Within PBEsol, monoclinic CaMg5AlGa [C2/c] is found to have a density of states within about 0.4 eV of the Fermi level of 0.388 states/eV per atom. Within r2SCAN+SOC, orthorhombic Sc6Ru3Rh2 [Immm] is found to have a density of states within about 0.4 eV of the Fermi level of 0.547 states/eV per atom. Within r²SCAN, orthorhombic HfTi3SiC2 [Cmcm] is found to have a density of states within about 0.4 eV of the Fermi level of 0.434 states/eV per atom. Within rev-vdW-DF2, Mo3ReS6Te2 [Imm2] (-0.75% biaxial strain in the (010) plane) is found to have a density of states within about 0.4 eV of the Fermi level of 0.273 states/eV per atom, an energy relative to the unstrained cell of 1.419 meV/atom and a mean in-plane stress, positive in tension of -1.503 GPa. TiWS2Se2 [P-3m1] (-0.5% biaxial strain in the (0001) plane) was studied in rVV10, where its density of states within about 0.4 eV of the Fermi level equals 0.302 states/eV per atom, its energy relative to the unstrained cell equals 0.658 meV/atom and its mean in-plane stress, positive in tension equals -1.040 GPa. Within r²SCAN, Sn5Cd2Se3Te4 [Imm2] is found to have a density of states within about 0.4 eV of the Fermi level of 0.136 states/eV per atom. tetragonal TiCu2Zn [P4/mmm] (with the lattice vectors of MnCu2Zn) was studied in r²SCAN, where its density of states within about 0.4 eV of the Fermi level equals 0.682 states/eV per atom. Ta4V6GeSi [P-3m1] (+2% biaxial strain in the (0001) plane, other dimensions held) was studied in r²SCAN, where its density of states within about 0.4 eV of the Fermi level equals 1.082 states/eV per atom, its energy relative to the unstrained cell equals 14.60 meV/atom and its mean in-plane stress, positive in tension equals 7.371 GPa. RuIr3O8 [Immm] (-2% biaxial strain in the (100) plane) was studied in PBEsol, where its density of states within about 0.4 eV of the Fermi level equals 0.450 states/eV per atom, its energy relative to the unstrained cell equals 13.29 meV/atom and its mean in-plane stress, positive in tension equals -10.17 GPa. Within HSE06, MgIn5O8 [F-43m] is found to have a density of states within about 0.4 eV of the Fermi level of 0.069 states/eV per atom. Within r²SCAN, monoclinic CrPt5 [Pm] (+2.4% axial strain along [010] at fixed cross-section) is found to have a density of states within about 0.4 eV of the Fermi level of 1.115 states/eV per atom and a largest spin moment on one atom of 3.188 μB. tetragonal Mn2CoPd9 [I4/mmm] (I4/mmm atomic arrangement with 67% mixed pairs) was studied in EV93, where its density of states within about 0.4 eV of the Fermi level equals 0.908 states/eV per atom, its spin polarisation near the Fermi level equals -26.03 % and its largest spin moment on one atom equals 3.922 μB.